O3W (P2_1), (100) facet / DFT-r2SCAN / IP 8.2 eV
LaSbS3 (P21/m) / r2SCANh / calculated smallest valence-to-conduction band separation at the same k-point 2.58 eV / calculated band gap in the presence of spin-orbit coupling 2.49 eV / ρ_calc 4.78 g cm⁻³ / decomposition energy ΔE_d (compound minus competing phases) 37 meV atom⁻¹